Computed values

formula	symmetry	case	method	remark	total magnetic moment per atom [μB per atom]
CrTiSi3C5	P3m1, no. 156	under biaxial strain of -0.5% in the (0001) plane	hybrid DFT (HSE06)	-	0.20
ZrMoS3Te	P3m1	-	BEEF-vdW	-	0.00
CaMnF6	R-3m, no. 166	-	DFT (r2SCAN)	-	0.38
V3GeS8	Immm, no. 71	-	r2SCAN+D3(BJ)	-	0.26
RuCoPbO6	P312, no. 149	at 6 GPa	v2-sregTM	-	0.30
Rb2V2Br5Cl	Amm2, no. 38	-	HISS	not the ground state	0.60
WCo5	P-62m, no. 189	cell parameters taken from CuCo5	mBEEF	-	0.90
Heusler VRu2Si	-	at 2.5 GPa	DFT (r2SCAN)	not the ground state	0.25
MnGa	P213	-	PBEsol+SOC	-	1.41
VRh	Pm-3m, no. 221	cell parameters taken from VCo	DFT (LDA)	-	0.42
Ti6Ga2C	Fm-3m, no. 225	-	HLE17	-	0.71
NaGdSe2	R-3m	-2.4% biaxial strain in the (0001) plane	DFT (PBEsol)	-	1.75